Computed values

Compound; Symmetry; Case; Method; Result
Li₂FeCoP₂; #115; -; GGA-PBE; "a-axis length 3.673 Å; c 5.836 Å"
CoNi3Si8; Cmmm; Au substituting for Ni (site 1 of 2), 1 in 6; r2SCAN meta-GGA; N(E) within ~0.4 eV of EF 0.237 states/eV per atom